Crystal  Symmetry  Method  Result
Cu2BaS4  #136  r2SCAN  crystallographic density Dx 4.23 g/cm³; energy relative to competing phases 184 meV per atom; atomization energy per atom 3.79 eV atom⁻¹
Sr2BiO6As  #36  HSE06  calculated lowest direct bandgap 4.31 eV